{"formula": "Cs2K3ClI4", "sg": "No. 71", "xc": "revTPSS", "remark": "doubtful: it includes the strain energy of another functional's geometry", "alloy formation enthalpy from the Immm parent compounds Cs5ClI4 and K5ClI4 [meV atom⁻¹]": 12.09}